compound	space group	case	method	remark	result
1T-tin diselenide	No. 164	-1.5% (0001) biaxial strain	rev-vdW-DF2	-	energy difference ΔE with respect to the unstrained lattice 3.940 meV atom⁻¹; average in-plane normal stress (+ tensile, − compressive) -1.604 GPa
ordered Na0.5Li0.5NbO3	No. 146	+3.6% biaxial strain parallel to (0001), zero out-of-plane strain	DFT (PBEsol)	-	energy difference ΔE with respect to the unstrained lattice 17.58 meV atom⁻¹; average in-plane normal stress (+ tensile, − compressive) 6.519 GPa
alpha-gallium oxide	-	[0001] axis strained uniaxially by +1%	PET-OMAD-S (machine-learned potential)	-	energy difference ΔE with respect to the unstrained lattice 0.841 meV atom⁻¹; σ (uniaxial, tension positive) 2.713 GPa
PbSiGe2	Pmm2	+6.75% shear strain between [100] and [001]	MACE-MPA-0 (machine-learned potential)	-	energy difference ΔE with respect to the unstrained lattice 9.691 meV atom⁻¹; shear stress 1.717 GPa
Ti4W3IrSi8	Pm	+2% uniaxial strain along [010]	PET-MAD-S 1.6 (machine-learned potential)	doubtful: it relaxed to a cell whose proportions differ from the given one's by over 8%	energy difference ΔE with respect to the unstrained lattice 1.169 meV atom⁻¹; σ (uniaxial, tension positive) 1.111 GPa
ordered Hg0.25Cd0.75S0.5Se0.5	No. 156	+2% (0001) biaxial strain	DFT (PBE)	-	energy difference ΔE with respect to the unstrained lattice 5.699 meV atom⁻¹; average in-plane normal stress (+ tensile, − compressive) 1.583 GPa
h-boron nitride	No. 194	[11-20] axis strained uniaxially by +1.2%	rev-vdW-DF2	-	energy difference ΔE with respect to the unstrained lattice 3.248 meV atom⁻¹; σ (uniaxial, tension positive) 9.707 GPa
ordered Ga0.5In0.5N	No. 166	-3.6% biaxial strain parallel to (0001), zero out-of-plane strain	DFT (PBEsol)	-	energy difference ΔE with respect to the unstrained lattice 49.47 meV atom⁻¹; average in-plane normal stress (+ tensile, − compressive) -21.52 GPa
GeSi5	I-4m2	-2.25% biaxial strain in the (001) plane	DFT (PBE)	-	energy difference ΔE with respect to the unstrained lattice 11.14 meV atom⁻¹; average in-plane normal stress (+ tensile, − compressive) -3.870 GPa
AuCu5Sn4Bi2	No. 8	-0.75% (001) biaxial strain	DFT (r2SCAN)	doubtful	energy difference ΔE with respect to the unstrained lattice 1.325 meV atom⁻¹
copper cobaltite	No. 160	[0001] axis strained uniaxially by +1%	MACE-MPA-0 (machine-learned potential)	-	energy difference ΔE with respect to the unstrained lattice 0.530 meV atom⁻¹; σ (uniaxial, tension positive) 1.703 GPa
ordered Ga0.5Al0.5Sb	No. 160	shear strain of +2.25% between the [1-100] and [11-20] directions	DFT (PBEsol)	-	energy difference ΔE with respect to the unstrained lattice 1.486 meV atom⁻¹; shear stress 0.734 GPa